* MgZnSnGeO6 (space group No. 146): PBE+D3(BJ) (remark: doubtful: it includes the strain energy of another functional's geometry) ΔH_mix relative to MgZnGe2O6 (R3) and MgZnSn2O6 (R3) 12.23 meV atom⁻¹